Simulation summary

According to r²SCAN+rVV10, a surface Si atom (bonded to 3 Si, and to Br of the adsorbate; 1.9 Å below the adsorbate-free surface's top heavy atom) beside reacted HfBr4 (split into Br3ClHf (with Cl from the slab, with no bond to the surface) and Br (on Si)) on Si(100)-(2×1) with the dangling bond of every dimer atom saturated by one Cl (coverage 0.85 × 10¹⁴ cm⁻²) (remark: other products may be lower) has a minimum Si–Si bond length of 2.36 Å, a d_max(Si–Si) of 2.42 Å and a surface–adsorbate Si–Br bond length of 2.22 Å.
According to r²SCAN+rVV10, a surface Si atom (bonded to 2 Si and 3 Ti, and to Pt of the adsorbate; 0.2 Å above the adsorbate-free surface's top heavy atom; one of 2 alike) beside intact adsorbed Pt(MeCp)Me3 on bare C54-TiSi2(001) (coverage 0.64 per nm²) (remark: the thin slab distorts; the surface is metastable, as it has a lower form; partly dissociated, with a bond stretched by over 18%; at best metastable, as a reacted form is lower) has a minimum Si–Si bond length of 2.53 Å, a d_max(Si–Si) of 2.59 Å, a shortest Si–Ti bond of 2.63 Å, a Si-Ti bond length (max) of 2.87 Å and a surface–adsorbate Si–Pt bond length of 2.41 Å.